DFT results

r²SCAN on HSE06 geometries run on rutile germania, W dopant on a Ge site, charge +1, spin 1/2, about D2h symmetry, nucleus: Ge with 6 O at 1.85 to 1.92 Å, 2.95 Å from the atom with the most spin, mean of 2 alike (remark: the sign means little, as η is near 1) finished: nuclear quadrupole coupling constant C_Q of ⁷³Ge = -17.8 MHz